First-principles data

formation of [MoO(O2)2(H2O)2] and H2O from [MoO2(O2)(H2O)2] and H2O2 in aqueous solution, ligand, in any protonation state: peroxide
functional: ωB97M-V/SMD//B3LYP-D4 with 12 explicit outer waters
remark: not checked against measurements, and ωB97M-V/SMD's mean absolute error on binding constants is 1.8 log units
log10 of the equilibrium constant at 25 °C: 5.6
standard Gibbs energy of reaction at 25 °C: -32.2 kJ/mol

the reaction MoF5(g) + 5/3 (CH3)3CNH2(g) → Mo(s) + 5/3 CH3C(CH2)CH3(g) + 5/6 N2(g) + 5 HF(g)
functional: RPBE//rev-vdW-DF2
remark: this method missed its lab check, putting depositions too far uphill
electronic reaction energy: 2.59 eV
reaction free energy with each gas at 1 bar (200 °C): -0.92 eV
reaction free energy with each gas at 1 bar (300 °C): -1.58 eV
reaction free energy with each gas at 1 bar (400 °C): -2.24 eV

amorphous InGaZnO4 of low density (4.75 g/cm³), Ga atom (bonded to 5 O at 1.85 to 2.03 Å), defect-free, quenched sample 5
functional: LAK on r²SCAN geometries
remark: such values missed their lab check; a learned potential made the glass
quadrupole coupling C_Q of ⁷¹Ga: -12.4 MHz

a-In–Ga–Zn–O with cation ratio In:Ga:Zn = 2:3:1, O atom (bonded to 2 In and 1 Ga at 1.96 to 2.09 Å), defect-free, quenched sample 2
functional: HSE06 on r²SCAN geometries
remark: such values missed their lab check; a learned potential made the glass
quadrupole coupling C_Q of ¹⁷O: 5.23 MHz

dissociation of Ta(NH)Br2* into TaNBr2* and H* on N-terminated ε-TaN(10-11)
functional: harmonic transition-state theory on optB88-vdW//rev-vdW-DF2
remark: the same calculation in rev-vdW-DF2 missed its lab check on barriers
log10 of the forward rate constant in s⁻¹ (200 °C): 2.9
log10 of the forward rate constant in s⁻¹ (300 °C): 4.7
log10 of the forward rate constant in s⁻¹ (400 °C): 5.9
log10 of the backward rate constant in s⁻¹ (300 °C, per site at unit coverages): -2.2

the reaction CH3CH2OH* → CH3CHOH* + H* on Rh(111) precovered with 6.0 Cl per nm², 1.01 nm² cell
functional: r²SCAN+rVV10//rev-vdW-DF2
remark: not checked against measurements; the slab's lower magnetic state isn't used
reaction energy (each species adsorbed separately): 0.23 eV

polar orthorhombic (Pca21) ZrO2 with Ni on 3.12% of the cation sites and compensating vacancies on 1.56% of the O sites, stress-free, one quasi-random Zr31NiO63 cell
functional: r²SCAN+rVV10
volume per cation site: 33.92 Å³
mean polar displacement of the anions from their fluorite sites: 0.269 Å
net spin moment of the cell (from a start with parallel spins): 2 μB

the reaction SiBr4* → SiBr3* + Br* on Si-terminated TaSi2(10-12)
functional: RPBE//rev-vdW-DF2
remark: the reactant is unbound in this method, so this means little
activation barrier from the adsorbed reactant: 0.57 eV

gas-phase reaction Ir(iPr-amd)3 + H2O → Ir(OH)(iPr-amd)2 + HiPr-amd, iPr-amd: N,N'-diisopropylacetamidinato
functional: r²SCAN-D4//PBE0-D3(BJ)
remark: not checked against measurements
reaction enthalpy at 298 K: 97.2 kJ/mol

tetragonal (P42/nmc) HfO2 with Ce on 12.5% of the cation sites, with the dopants filling adjacent cation planes in turn, normal to the polar phase's b axis, stress-free, Hf28Ce4O64 cell
functional: PBEsol
remark: the same calculation in r2SCAN+rVV10 missed its lab check
energy relative to the polar Pca21 phase: 44.9 meV per formula unit

the gas-phase dissociative electron attachment e⁻ + ReO3F → ReO3 + F⁻
functional: B2GP-PLYP-D3(BJ)//ωB97X-D3(BJ)
remark: not checked against measurements
thermochemical threshold energy at 0 K: 2.18 eV

gas-phase dissociative ionization e⁻ + MoOCl(OMe) → MoOCl + OCH3⁺ (rearranged) + 2 e⁻
functional: ωB97M-V//ωB97X-D3(BJ)
remark: not checked against measurements
thermochemical threshold energy at 0 K: 11.23 eV